Relaxed structures from a DFT study of the reaction MoCl5 → MoCl4* + Cl* (dissociative adsorption) on bare Cu(100)

They can include metastable forms and reference structures, such as a clean host or a free molecule. Learned potentials proposed many of the starting structures, and made any amorphous part.

A slab (Cl5Cu64Mo, net moment 2.9 μB), relaxed in r2SCAN+rVV10 with the first 32 atoms held:
70
Lattice="10.07 0 0 0 10.07 0 0 0 22.5" pbc="T T F"
Cu 1.259 1.259 6
Cu 3.776 1.259 6
Cu 6.294 1.259 6
Cu 8.811 1.259 6
Cu 1.259 3.776 6
Cu 3.776 3.776 6
Cu 6.294 3.776 6
Cu 8.811 3.776 6
Cu 1.259 6.294 6
Cu 3.776 6.294 6
Cu 6.294 6.294 6
Cu 8.811 6.294 6
Cu 1.259 8.811 6
Cu 3.776 8.811 6
Cu 6.294 8.811 6
Cu 8.811 8.811 6
Cu 0 0 7.78
Cu 2.518 0 7.78
Cu 5.035 0 7.78
Cu 7.552 0 7.78
Cu 0 2.518 7.78
Cu 2.518 2.518 7.78
Cu 5.035 2.518 7.78
Cu 7.552 2.518 7.78
Cu 0 5.035 7.78
Cu 2.518 5.035 7.78
Cu 5.035 5.035 7.78
Cu 7.552 5.035 7.78
Cu 0 7.552 7.78
Cu 2.518 7.552 7.78
Cu 5.035 7.552 7.78
Cu 7.552 7.552 7.78
Cu 1.264 1.263 9.572
Cu 3.779 1.26 9.572
Cu 6.29 1.264 9.573
Cu 8.793 1.266 9.576
Cu 1.26 3.773 9.572
Cu 3.777 3.777 9.619
Cu 6.292 3.779 9.572
Cu 8.811 3.776 9.596
Cu 1.263 6.289 9.573
Cu 3.773 6.292 9.572
Cu 6.289 6.289 9.573
Cu 8.829 6.286 9.577
Cu 1.266 8.829 9.577
Cu 3.776 8.812 9.596
Cu 6.287 8.794 9.576
Cu 8.811 8.811 9.551
Cu 2.495 2.525 11.339
Cu 5.028 2.495 11.34
Cu 10.031 2.499 11.292
Cu 5.058 5.029 11.342
Cu 2.525 5.057 11.341
Cu 7.591 5.053 11.293
Cu 2.5 7.59 11.292
Cu 7.569 7.563 11.29
Cu 10.06 7.569 11.29
Cu 5.054 10.032 11.292
Cu 7.563 10.053 11.29
Cu 10.053 10.06 11.29
Cu 2.521 0.001 11.372
Cu 7.551 2.521 11.371
Cu 0.001 5.031 11.372
Cu 5.031 7.552 11.369
Cl 2.427 1.664 13.473
Cl 5.877 2.423 13.477
Mo 3.773 3.77 13.543
Cl 1.667 5.117 13.476
Cl 5.121 5.872 13.481
Cl 3.768 3.766 15.849

A slab (Cl5Cu64Mo, net moment 3 μB), relaxed in r2SCAN+rVV10 with the first 32 atoms held:
70
Lattice="10.07 0 0 0 10.07 0 0 0 22.5" pbc="T T F"
Cu 1.259 1.259 6
Cu 3.776 1.259 6
Cu 6.294 1.259 6
Cu 8.811 1.259 6
Cu 1.259 3.776 6
Cu 3.776 3.776 6
Cu 6.294 3.776 6
Cu 8.811 3.776 6
Cu 1.259 6.294 6
Cu 3.776 6.294 6
Cu 6.294 6.294 6
Cu 8.811 6.294 6
Cu 1.259 8.811 6
Cu 3.776 8.811 6
Cu 6.294 8.811 6
Cu 8.811 8.811 6
Cu 0 0 7.78
Cu 2.518 0 7.78
Cu 5.035 0 7.78
Cu 7.552 0 7.78
Cu 0 2.518 7.78
Cu 2.518 2.518 7.78
Cu 5.035 2.518 7.78
Cu 7.552 2.518 7.78
Cu 0 5.035 7.78
Cu 2.518 5.035 7.78
Cu 5.035 5.035 7.78
Cu 7.552 5.035 7.78
Cu 0 7.552 7.78
Cu 2.518 7.552 7.78
Cu 5.035 7.552 7.78
Cu 7.552 7.552 7.78
Cu 1.245 1.259 9.577
Cu 3.79 1.259 9.577
Cu 6.288 1.259 9.572
Cu 8.817 1.259 9.572
Cu 1.246 3.783 9.571
Cu 3.789 3.783 9.571
Cu 6.275 3.765 9.582
Cu 8.83 3.765 9.582
Cu 1.287 6.294 9.612
Cu 3.748 6.294 9.612
Cu 6.294 6.294 9.558
Cu 8.811 6.294 9.558
Cu 1.246 8.805 9.571
Cu 3.789 8.805 9.571
Cu 6.275 8.822 9.581
Cu 8.83 8.823 9.582
Cu 2.517 2.522 11.251
Cu 7.553 2.536 11.275
Cu 7.552 5.039 11.297
Cu 5.061 5.055 11.299
Cu 10.044 5.055 11.3
Cu 5.061 7.533 11.3
Cu 7.553 7.549 11.297
Cu 10.044 7.533 11.3
Cu 2.517 10.066 11.25
Cu 7.553 10.051 11.275
Cu 5.065 2.54 11.39
Cu 10.041 2.54 11.39
Cu 2.518 5.033 11.4
Cu 2.518 7.555 11.401
Cu 5.065 10.047 11.39
Cu 10.041 10.048 11.39
Cl 0.026 1.257 13.418
Cl 5.003 1.257 13.416
Cl 2.517 3.756 13.452
Cl 2.517 8.83 13.453
Mo 2.515 1.258 13.584
Cl 2.523 1.261 15.899

A slab (Cl5Cu64Mo, net moment 3 μB), relaxed in r2SCAN+rVV10 with the first 32 atoms held:
70
Lattice="10.07 0 0 0 10.07 0 0 0 22.5" pbc="T T F"
Cu 1.259 1.259 6
Cu 3.776 1.259 6
Cu 6.294 1.259 6
Cu 8.811 1.259 6
Cu 1.259 3.776 6
Cu 3.776 3.776 6
Cu 6.294 3.776 6
Cu 8.811 3.776 6
Cu 1.259 6.294 6
Cu 3.776 6.294 6
Cu 6.294 6.294 6
Cu 8.811 6.294 6
Cu 1.259 8.811 6
Cu 3.776 8.811 6
Cu 6.294 8.811 6
Cu 8.811 8.811 6
Cu 0 0 7.78
Cu 2.518 0 7.78
Cu 5.035 0 7.78
Cu 7.552 0 7.78
Cu 0 2.518 7.78
Cu 2.518 2.518 7.78
Cu 5.035 2.518 7.78
Cu 7.552 2.518 7.78
Cu 0 5.035 7.78
Cu 2.518 5.035 7.78
Cu 5.035 5.035 7.78
Cu 7.552 5.035 7.78
Cu 0 7.552 7.78
Cu 2.518 7.552 7.78
Cu 5.035 7.552 7.78
Cu 7.552 7.552 7.78
Cu 1.213 1.224 9.538
Cu 3.811 1.213 9.538
Cu 1.224 3.821 9.539
Cu 3.821 3.811 9.54
Cu 6.292 1.26 9.582
Cu 8.832 1.264 9.611
Cu 6.271 3.773 9.611
Cu 8.812 3.776 9.583
Cu 1.263 6.272 9.61
Cu 3.776 6.292 9.582
Cu 6.275 6.284 9.585
Cu 8.822 6.275 9.585
Cu 1.259 8.812 9.581
Cu 3.773 8.833 9.61
Cu 6.284 8.831 9.585
Cu 8.83 8.822 9.585
Cu 2.518 2.515 11.017
Cu 7.551 2.518 11.293
Cu 7.532 5.046 11.302
Cu 10.06 7.533 11.302
Cu 2.518 7.551 11.292
Cu 5.046 7.574 11.302
Cu 7.553 7.553 11.3
Cu 7.573 10.06 11.302
Cu 2.526 0.018 11.372
Cu 0.017 2.511 11.375
Cu 5.012 2.526 11.375
Cu 2.509 5.011 11.376
Cu 5.051 5.068 11.413
Cu 10.039 5.052 11.41
Cu 10.054 10.04 11.41
Cu 5.067 10.054 11.411
Cl 1.428 0.267 13.431
Cl 4.781 1.42 13.431
Cl 0.271 3.614 13.436
Cl 3.62 4.781 13.433
Mo 2.528 2.523 13.525
Cl 2.552 2.506 15.845

A slab (Cl5Cu64Mo, net moment 2.9 μB), relaxed in r2SCAN+rVV10 with the first 32 atoms held:
70
Lattice="10.07 0 0 0 10.07 0 0 0 22.5" pbc="T T F"
Cu 1.259 1.259 6
Cu 3.776 1.259 6
Cu 6.294 1.259 6
Cu 8.811 1.259 6
Cu 1.259 3.776 6
Cu 3.776 3.776 6
Cu 6.294 3.776 6
Cu 8.811 3.776 6
Cu 1.259 6.294 6
Cu 3.776 6.294 6
Cu 6.294 6.294 6
Cu 8.811 6.294 6
Cu 1.259 8.811 6
Cu 3.776 8.811 6
Cu 6.294 8.811 6
Cu 8.811 8.811 6
Cu 0 0 7.78
Cu 2.518 0 7.78
Cu 5.035 0 7.78
Cu 7.552 0 7.78
Cu 0 2.518 7.78
Cu 2.518 2.518 7.78
Cu 5.035 2.518 7.78
Cu 7.552 2.518 7.78
Cu 0 5.035 7.78
Cu 2.518 5.035 7.78
Cu 5.035 5.035 7.78
Cu 7.552 5.035 7.78
Cu 0 7.552 7.78
Cu 2.518 7.552 7.78
Cu 5.035 7.552 7.78
Cu 7.552 7.552 7.78
Cu 1.251 1.251 9.545
Cu 8.8 8.8 9.549
Cu 3.784 1.252 9.561
Cu 6.282 1.264 9.575
Cu 8.812 1.257 9.565
Cu 1.252 3.784 9.56
Cu 3.795 3.796 9.616
Cu 6.286 3.784 9.585
Cu 8.838 3.779 9.602
Cu 1.265 6.282 9.576
Cu 3.784 6.286 9.586
Cu 6.282 6.283 9.589
Cu 8.823 6.276 9.585
Cu 1.258 8.813 9.566
Cu 3.778 8.839 9.604
Cu 6.276 8.823 9.585
Cu 2.521 2.523 11.237
Cu 7.578 2.515 11.288
Cu 10.05 2.482 11.339
Cu 7.58 5.033 11.313
Cu 2.516 7.577 11.288
Cu 5.034 7.581 11.312
Cu 7.554 7.553 11.295
Cu 10.06 7.559 11.288
Cu 10.026 10.027 11.281
Cu 2.481 10.051 11.346
Cu 7.559 10.059 11.287
Cu 5.033 0.003 11.392
Cu 5.051 2.542 11.351
Cu 0.003 5.031 11.39
Cu 2.54 5.051 11.357
Cu 5.061 5.061 11.44
Cl 1.677 1.641 13.249
Cl 5.155 1.61 13.462
Cl 1.622 5.128 13.473
Mo 3.46 3.442 13.58
Cl 5.166 5.156 13.715
Cl 3.23 3.207 15.862

A slab (Cl5Cu64Mo, net moment 3.1 μB), relaxed in r2SCAN+rVV10 with the first 32 atoms held:
70
Lattice="10.07 0 0 0 10.07 0 0 0 22.5" pbc="T T F"
Cu 1.259 1.259 6
Cu 3.776 1.259 6
Cu 6.294 1.259 6
Cu 8.811 1.259 6
Cu 1.259 3.776 6
Cu 3.776 3.776 6
Cu 6.294 3.776 6
Cu 8.811 3.776 6
Cu 1.259 6.294 6
Cu 3.776 6.294 6
Cu 6.294 6.294 6
Cu 8.811 6.294 6
Cu 1.259 8.811 6
Cu 3.776 8.811 6
Cu 6.294 8.811 6
Cu 8.811 8.811 6
Cu 0 0 7.78
Cu 2.518 0 7.78
Cu 5.035 0 7.78
Cu 7.552 0 7.78
Cu 0 2.518 7.78
Cu 2.518 2.518 7.78
Cu 5.035 2.518 7.78
Cu 7.552 2.518 7.78
Cu 0 5.035 7.78
Cu 2.518 5.035 7.78
Cu 5.035 5.035 7.78
Cu 7.552 5.035 7.78
Cu 0 7.552 7.78
Cu 2.518 7.552 7.78
Cu 5.035 7.552 7.78
Cu 7.552 7.552 7.78
Cu 6.294 8.812 9.537
Cu 1.259 1.268 9.574
Cu 3.782 1.28 9.587
Cu 6.294 1.274 9.576
Cu 8.806 1.28 9.587
Cu 1.259 3.776 9.627
Cu 3.777 3.776 9.59
Cu 6.294 3.776 9.553
Cu 8.811 3.776 9.591
Cu 1.259 6.285 9.573
Cu 3.782 6.273 9.586
Cu 6.294 6.279 9.576
Cu 8.806 6.273 9.586
Cu 1.259 8.811 9.582
Cu 3.769 8.811 9.558
Cu 8.818 8.811 9.558
Cu 2.524 7.576 11.308
Cu 5.048 7.579 11.277
Cu 7.539 7.579 11.277
Cu 10.064 7.576 11.308
Cu 2.524 10.046 11.306
Cu 5.048 10.044 11.277
Cu 7.54 10.044 11.277
Cu 10.064 10.046 11.307
Cu 2.526 2.493 11.368
Cu 5.031 2.48 11.363
Cu 7.556 2.48 11.363
Cu 10.061 2.494 11.369
Cu 2.526 5.058 11.365
Cu 5.031 5.073 11.362
Cu 7.557 5.073 11.362
Cu 10.062 5.059 11.366
Cl 6.296 3.777 12.978
Mo 1.26 3.782 13.469
Cl 2.977 2.046 13.611
Cl 9.617 2.044 13.613
Cl 2.976 5.523 13.606
Cl 9.615 5.522 13.608

A slab (Cl5Cu64Mo, net moment 3.2 μB), relaxed in r2SCAN+rVV10 with the first 32 atoms held:
70
Lattice="10.07 0 0 0 10.07 0 0 0 22.5" pbc="T T F"
Cu 1.259 1.259 6
Cu 3.776 1.259 6
Cu 6.294 1.259 6
Cu 8.811 1.259 6
Cu 1.259 3.776 6
Cu 3.776 3.776 6
Cu 6.294 3.776 6
Cu 8.811 3.776 6
Cu 1.259 6.294 6
Cu 3.776 6.294 6
Cu 6.294 6.294 6
Cu 8.811 6.294 6
Cu 1.259 8.811 6
Cu 3.776 8.811 6
Cu 6.294 8.811 6
Cu 8.811 8.811 6
Cu 0 0 7.78
Cu 2.518 0 7.78
Cu 5.035 0 7.78
Cu 7.552 0 7.78
Cu 0 2.518 7.78
Cu 2.518 2.518 7.78
Cu 5.035 2.518 7.78
Cu 7.552 2.518 7.78
Cu 0 5.035 7.78
Cu 2.518 5.035 7.78
Cu 5.035 5.035 7.78
Cu 7.552 5.035 7.78
Cu 0 7.552 7.78
Cu 2.518 7.552 7.78
Cu 5.035 7.552 7.78
Cu 7.552 7.552 7.78
Cu 8.815 6.294 9.546
Cu 1.255 1.259 9.634
Cu 3.752 1.259 9.575
Cu 6.301 1.259 9.567
Cu 8.816 1.259 9.582
Cu 1.274 3.775 9.595
Cu 3.766 3.781 9.589
Cu 6.282 3.789 9.582
Cu 8.819 3.763 9.559
Cu 1.281 6.294 9.583
Cu 3.78 6.294 9.551
Cu 6.279 6.294 9.562
Cu 1.274 8.812 9.595
Cu 3.766 8.807 9.589
Cu 6.282 8.799 9.582
Cu 8.819 8.825 9.559
Cu 5.053 0.02 11.294
Cu 5.053 2.498 11.294
Cu 7.519 2.525 11.318
Cu 5.085 5 11.349
Cu 7.569 5.051 11.27
Cu 10.059 5.065 11.292
Cu 7.569 7.537 11.27
Cu 10.059 7.522 11.292
Cu 5.085 7.588 11.349
Cu 7.519 10.063 11.318
Cu 2.54 2.528 11.391
Cu 10.042 2.544 11.351
Cu 2.492 5.037 11.366
Cu 2.492 7.55 11.366
Cu 10.042 10.043 11.352
Cu 2.54 10.059 11.391
Cl 3.92 6.295 12.977
Mo 1.121 1.257 13.483
Cl 2.835 2.975 13.65
Cl 9.446 2.985 13.565
Cl 9.443 9.608 13.567
Cl 2.835 9.613 13.651

A slab (Cl5Cu64Mo, net moment 3.1 μB), relaxed in r2SCAN+rVV10 with the first 32 atoms held:
70
Lattice="10.07 0 0 0 10.07 0 0 0 22.5" pbc="T T F"
Cu 1.259 1.259 6
Cu 3.776 1.259 6
Cu 6.294 1.259 6
Cu 8.811 1.259 6
Cu 1.259 3.776 6
Cu 3.776 3.776 6
Cu 6.294 3.776 6
Cu 8.811 3.776 6
Cu 1.259 6.294 6
Cu 3.776 6.294 6
Cu 6.294 6.294 6
Cu 8.811 6.294 6
Cu 1.259 8.811 6
Cu 3.776 8.811 6
Cu 6.294 8.811 6
Cu 8.811 8.811 6
Cu 0 0 7.78
Cu 2.518 0 7.78
Cu 5.035 0 7.78
Cu 7.552 0 7.78
Cu 0 2.518 7.78
Cu 2.518 2.518 7.78
Cu 5.035 2.518 7.78
Cu 7.552 2.518 7.78
Cu 0 5.035 7.78
Cu 2.518 5.035 7.78
Cu 5.035 5.035 7.78
Cu 7.552 5.035 7.78
Cu 0 7.552 7.78
Cu 2.518 7.552 7.78
Cu 5.035 7.552 7.78
Cu 7.552 7.552 7.78
Cu 3.803 6.313 9.535
Cu 1.281 1.268 9.6
Cu 3.772 1.259 9.576
Cu 6.288 1.258 9.573
Cu 8.84 1.285 9.571
Cu 1.224 3.747 9.554
Cu 3.79 3.73 9.562
Cu 6.256 3.761 9.607
Cu 8.823 3.79 9.597
Cu 1.222 6.346 9.551
Cu 6.275 6.262 9.586
Cu 8.805 6.296 9.582
Cu 1.285 8.813 9.627
Cu 3.773 8.813 9.59
Cu 6.285 8.819 9.57
Cu 8.84 8.795 9.569
Cu 2.507 5.051 11.076
Cu 0.004 0.014 11.295
Cu 7.609 0.002 11.278
Cu 7.559 2.509 11.29
Cu 7.524 5.026 11.293
Cu 5.06 7.521 11.303
Cu 7.515 7.572 11.282
Cu 5.06 2.492 11.386
Cu 10.035 2.51 11.414
Cu 2.491 2.57 11.41
Cu 5 5.013 11.441
Cu 10.062 5.054 11.361
Cu 2.54 7.523 11.394
Cu 10.023 7.604 11.408
Cu 5.133 9.999 11.352
Cu 2.513 10.065 11.372
Cl 3.961 1.028 13.007
Cl 1.187 3.057 13.491
Mo 2.131 5.372 13.473
Cl 9.889 6.244 13.452
Cl 4.456 4.637 13.691
Cl 2.913 7.661 13.666

A slab (Cl5Cu64Mo, net moment 3.1 μB), relaxed in r2SCAN+rVV10 with the first 32 atoms held:
70
Lattice="10.07 0 0 0 10.07 0 0 0 22.5" pbc="T T F"
Cu 1.259 1.259 6
Cu 3.776 1.259 6
Cu 6.294 1.259 6
Cu 8.811 1.259 6
Cu 1.259 3.776 6
Cu 3.776 3.776 6
Cu 6.294 3.776 6
Cu 8.811 3.776 6
Cu 1.259 6.294 6
Cu 3.776 6.294 6
Cu 6.294 6.294 6
Cu 8.811 6.294 6
Cu 1.259 8.811 6
Cu 3.776 8.811 6
Cu 6.294 8.811 6
Cu 8.811 8.811 6
Cu 0 0 7.78
Cu 2.518 0 7.78
Cu 5.035 0 7.78
Cu 7.552 0 7.78
Cu 0 2.518 7.78
Cu 2.518 2.518 7.78
Cu 5.035 2.518 7.78
Cu 7.552 2.518 7.78
Cu 0 5.035 7.78
Cu 2.518 5.035 7.78
Cu 5.035 5.035 7.78
Cu 7.552 5.035 7.78
Cu 0 7.552 7.78
Cu 2.518 7.552 7.78
Cu 5.035 7.552 7.78
Cu 7.552 7.552 7.78
Cu 8.781 3.745 9.539
Cu 1.277 6.329 9.538
Cu 1.27 1.264 9.59
Cu 3.772 1.256 9.553
Cu 6.288 1.271 9.587
Cu 8.825 1.286 9.591
Cu 1.302 3.737 9.561
Cu 3.757 3.773 9.609
Cu 6.281 3.764 9.593
Cu 3.765 6.288 9.569
Cu 6.318 6.288 9.593
Cu 8.77 6.328 9.553
Cu 1.269 8.805 9.62
Cu 3.773 8.811 9.589
Cu 6.3 8.813 9.597
Cu 8.817 8.807 9.571
Cu 10.062 5.034 11.06
Cu 7.576 0.026 11.285
Cu 10.066 0.012 11.287
Cu 5.023 5.047 11.284
Cu 5.041 7.53 11.288
Cu 2.512 2.516 11.387
Cu 5.038 2.533 11.351
Cu 7.541 2.502 11.362
Cu 10.068 2.529 11.408
Cu 2.505 5.038 11.392
Cu 7.549 5.039 11.376
Cu 2.546 7.547 11.36
Cu 0.007 7.555 11.378
Cu 7.527 7.592 11.399
Cu 2.501 10.034 11.36
Cu 5.086 10.021 11.36
Cl 3.852 1.182 13.004
Mo 9.861 5.058 13.476
Cl 9.004 7.384 13.49
Cl 0.575 2.755 13.65
Cl 7.558 4.203 13.554
Cl 2.119 5.88 13.562

A slab (Cl5Cu64Mo, net moment 2.9 μB), relaxed in r2SCAN+rVV10 with the first 32 atoms held:
70
Lattice="10.07 0 0 0 10.07 0 0 0 25" pbc="T T F"
Cu 1.259 1.259 6
Cu 3.776 1.259 6
Cu 6.294 1.259 6
Cu 8.811 1.259 6
Cu 1.259 3.776 6
Cu 3.776 3.776 6
Cu 6.294 3.776 6
Cu 8.811 3.776 6
Cu 1.259 6.294 6
Cu 3.776 6.294 6
Cu 6.294 6.294 6
Cu 8.811 6.294 6
Cu 1.259 8.811 6
Cu 3.776 8.811 6
Cu 6.294 8.811 6
Cu 8.811 8.811 6
Cu 0 0 7.78
Cu 2.518 0 7.78
Cu 5.035 0 7.78
Cu 7.552 0 7.78
Cu 0 2.518 7.78
Cu 2.518 2.518 7.78
Cu 5.035 2.518 7.78
Cu 7.552 2.518 7.78
Cu 0 5.035 7.78
Cu 2.518 5.035 7.78
Cu 5.035 5.035 7.78
Cu 7.552 5.035 7.78
Cu 0 7.552 7.78
Cu 2.518 7.552 7.78
Cu 5.035 7.552 7.78
Cu 7.552 7.552 7.78
Cu 1.264 1.263 9.572
Cu 3.779 1.26 9.572
Cu 6.29 1.264 9.573
Cu 8.793 1.266 9.576
Cu 1.26 3.773 9.572
Cu 3.777 3.777 9.619
Cu 6.292 3.779 9.572
Cu 8.811 3.776 9.596
Cu 1.263 6.289 9.573
Cu 3.773 6.292 9.572
Cu 6.289 6.289 9.573
Cu 8.829 6.286 9.577
Cu 1.266 8.829 9.577
Cu 3.776 8.812 9.596
Cu 6.287 8.794 9.576
Cu 8.811 8.811 9.551
Cu 2.495 2.525 11.339
Cu 5.028 2.495 11.34
Cu 10.031 2.499 11.292
Cu 5.058 5.029 11.342
Cu 2.525 5.057 11.341
Cu 7.591 5.053 11.293
Cu 2.5 7.59 11.292
Cu 7.569 7.563 11.29
Cu 10.06 7.569 11.29
Cu 5.054 10.032 11.292
Cu 7.563 10.053 11.29
Cu 10.053 10.06 11.29
Cu 2.521 0.001 11.372
Cu 7.551 2.521 11.371
Cu 0.001 5.031 11.372
Cu 5.031 7.552 11.369
Cl 2.427 1.664 13.473
Cl 5.877 2.423 13.477
Mo 3.774 3.77 13.543
Cl 1.667 5.117 13.476
Cl 5.121 5.872 13.481
Cl 3.768 3.766 15.849

A slab (Cl5Cu64Mo, net moment 3 μB), relaxed in r2SCAN+rVV10 with the first 32 atoms held:
70
Lattice="10.07 0 0 0 10.07 0 0 0 25" pbc="T T F"
Cu 1.259 1.259 6
Cu 3.776 1.259 6
Cu 6.294 1.259 6
Cu 8.811 1.259 6
Cu 1.259 3.776 6
Cu 3.776 3.776 6
Cu 6.294 3.776 6
Cu 8.811 3.776 6
Cu 1.259 6.294 6
Cu 3.776 6.294 6
Cu 6.294 6.294 6
Cu 8.811 6.294 6
Cu 1.259 8.811 6
Cu 3.776 8.811 6
Cu 6.294 8.811 6
Cu 8.811 8.811 6
Cu 0 0 7.78
Cu 2.518 0 7.78
Cu 5.035 0 7.78
Cu 7.552 0 7.78
Cu 0 2.518 7.78
Cu 2.518 2.518 7.78
Cu 5.035 2.518 7.78
Cu 7.552 2.518 7.78
Cu 0 5.035 7.78
Cu 2.518 5.035 7.78
Cu 5.035 5.035 7.78
Cu 7.552 5.035 7.78
Cu 0 7.552 7.78
Cu 2.518 7.552 7.78
Cu 5.035 7.552 7.78
Cu 7.552 7.552 7.78
Cu 1.245 1.259 9.577
Cu 3.79 1.259 9.577
Cu 6.288 1.259 9.572
Cu 8.817 1.259 9.572
Cu 1.246 3.783 9.571
Cu 3.789 3.783 9.571
Cu 6.275 3.765 9.582
Cu 8.83 3.765 9.582
Cu 1.287 6.294 9.612
Cu 3.748 6.294 9.612
Cu 6.294 6.294 9.558
Cu 8.811 6.294 9.558
Cu 1.246 8.805 9.571
Cu 3.789 8.805 9.571
Cu 6.275 8.822 9.581
Cu 8.83 8.823 9.582
Cu 2.517 2.522 11.251
Cu 7.553 2.536 11.275
Cu 7.552 5.039 11.297
Cu 5.061 5.055 11.299
Cu 10.044 5.055 11.3
Cu 5.061 7.533 11.3
Cu 7.553 7.549 11.297
Cu 10.044 7.533 11.3
Cu 2.517 10.066 11.25
Cu 7.553 10.051 11.275
Cu 5.065 2.54 11.39
Cu 10.041 2.54 11.39
Cu 2.518 5.033 11.4
Cu 2.518 7.555 11.401
Cu 5.065 10.047 11.39
Cu 10.041 10.047 11.39
Cl 0.027 1.257 13.418
Cl 5.003 1.257 13.416
Cl 2.517 3.756 13.452
Cl 2.517 8.83 13.453
Mo 2.515 1.258 13.584
Cl 2.523 1.261 15.899

A slab (Cl5Cu64Mo, net moment 3 μB), relaxed in r2SCAN+rVV10 with the first 32 atoms held:
70
Lattice="10.07 0 0 0 10.07 0 0 0 25" pbc="T T F"
Cu 1.259 1.259 6
Cu 3.776 1.259 6
Cu 6.294 1.259 6
Cu 8.811 1.259 6
Cu 1.259 3.776 6
Cu 3.776 3.776 6
Cu 6.294 3.776 6
Cu 8.811 3.776 6
Cu 1.259 6.294 6
Cu 3.776 6.294 6
Cu 6.294 6.294 6
Cu 8.811 6.294 6
Cu 1.259 8.811 6
Cu 3.776 8.811 6
Cu 6.294 8.811 6
Cu 8.811 8.811 6
Cu 0 0 7.78
Cu 2.518 0 7.78
Cu 5.035 0 7.78
Cu 7.552 0 7.78
Cu 0 2.518 7.78
Cu 2.518 2.518 7.78
Cu 5.035 2.518 7.78
Cu 7.552 2.518 7.78
Cu 0 5.035 7.78
Cu 2.518 5.035 7.78
Cu 5.035 5.035 7.78
Cu 7.552 5.035 7.78
Cu 0 7.552 7.78
Cu 2.518 7.552 7.78
Cu 5.035 7.552 7.78
Cu 7.552 7.552 7.78
Cu 1.213 1.224 9.538
Cu 3.811 1.214 9.539
Cu 1.224 3.822 9.538
Cu 3.821 3.811 9.539
Cu 6.292 1.259 9.582
Cu 8.832 1.262 9.61
Cu 6.272 3.772 9.61
Cu 8.812 3.775 9.581
Cu 1.264 6.272 9.611
Cu 3.776 6.293 9.582
Cu 6.275 6.283 9.585
Cu 8.822 6.275 9.585
Cu 1.26 8.812 9.581
Cu 3.773 8.833 9.61
Cu 6.284 8.83 9.585
Cu 8.831 8.821 9.585
Cu 2.516 2.518 11.017
Cu 7.55 2.518 11.292
Cu 7.534 5.046 11.302
Cu 10.06 7.531 11.302
Cu 2.518 7.554 11.292
Cu 5.046 7.571 11.302
Cu 7.553 7.553 11.3
Cu 7.574 10.059 11.302
Cu 2.527 0.022 11.372
Cu 0.017 2.508 11.373
Cu 5.011 2.524 11.374
Cu 2.511 5.016 11.375
Cu 5.054 5.065 11.412
Cu 10.04 5.05 11.41
Cu 10.055 10.037 11.411
Cu 5.068 10.052 11.414
Cl 1.429 0.258 13.432
Cl 4.786 1.409 13.432
Cl 0.278 3.61 13.428
Cl 3.63 4.767 13.428
Mo 2.534 2.51 13.524
Cl 2.529 2.518 15.845

A slab (Cl5Cu64Mo, net moment 2.9 μB), relaxed in r2SCAN+rVV10 with the first 32 atoms held:
70
Lattice="10.07 0 0 0 10.07 0 0 0 25" pbc="T T F"
Cu 1.259 1.259 6
Cu 3.776 1.259 6
Cu 6.294 1.259 6
Cu 8.811 1.259 6
Cu 1.259 3.776 6
Cu 3.776 3.776 6
Cu 6.294 3.776 6
Cu 8.811 3.776 6
Cu 1.259 6.294 6
Cu 3.776 6.294 6
Cu 6.294 6.294 6
Cu 8.811 6.294 6
Cu 1.259 8.811 6
Cu 3.776 8.811 6
Cu 6.294 8.811 6
Cu 8.811 8.811 6
Cu 0 0 7.78
Cu 2.518 0 7.78
Cu 5.035 0 7.78
Cu 7.552 0 7.78
Cu 0 2.518 7.78
Cu 2.518 2.518 7.78
Cu 5.035 2.518 7.78
Cu 7.552 2.518 7.78
Cu 0 5.035 7.78
Cu 2.518 5.035 7.78
Cu 5.035 5.035 7.78
Cu 7.552 5.035 7.78
Cu 0 7.552 7.78
Cu 2.518 7.552 7.78
Cu 5.035 7.552 7.78
Cu 7.552 7.552 7.78
Cu 1.251 1.251 9.545
Cu 8.8 8.8 9.549
Cu 3.784 1.252 9.561
Cu 6.282 1.264 9.575
Cu 8.812 1.257 9.565
Cu 1.252 3.784 9.56
Cu 3.795 3.796 9.616
Cu 6.286 3.784 9.585
Cu 8.838 3.779 9.602
Cu 1.265 6.282 9.576
Cu 3.784 6.286 9.586
Cu 6.282 6.283 9.589
Cu 8.823 6.276 9.585
Cu 1.258 8.813 9.566
Cu 3.778 8.839 9.604
Cu 6.276 8.823 9.585
Cu 2.521 2.523 11.237
Cu 7.578 2.515 11.288
Cu 10.05 2.482 11.339
Cu 7.58 5.033 11.313
Cu 2.516 7.577 11.288
Cu 5.034 7.581 11.312
Cu 7.554 7.553 11.295
Cu 10.06 7.559 11.288
Cu 10.026 10.027 11.281
Cu 2.481 10.051 11.346
Cu 7.559 10.059 11.287
Cu 5.033 0.003 11.392
Cu 5.051 2.542 11.351
Cu 0.003 5.031 11.39
Cu 2.54 5.051 11.357
Cu 5.061 5.061 11.44
Cl 1.677 1.641 13.249
Cl 5.155 1.61 13.462
Cl 1.622 5.128 13.473
Mo 3.46 3.442 13.58
Cl 5.166 5.156 13.715
Cl 3.23 3.207 15.862
